Calculated properties

crystal, space group, functional, magnetic moment [μB per atom]
ScIrSb, F-43m, r²SCAN, 0.00
triclinic Tl2Se3(PF6)2, P1, r2SCAN+rVV10, 0.00
tetragonal CaZrN2, I41/amd, r²SCAN, 0.00
tetragonal SrMg2Si2, I4/mmm, r²SCAN, 0.00
CaLaH5, R-3m, r²SCAN, 0.00
orthorhombic LuFeB2, Pnma, r²SCAN, 0.00
rhombohedral MgPdF6, R-3, r²SCAN, 0.00
cubic KMo2O6, Fm-3m, r²SCAN, 0.00
LiMg2Zn2P3, Cm, r²SCAN, 0.00
monoclinic LaBiGeO5, Cc, r²SCAN, 0.00
Nb2Pd, Fmmm, PBEsol, 0.00
RbNbMoO6, Ima2, r²SCAN, 0.00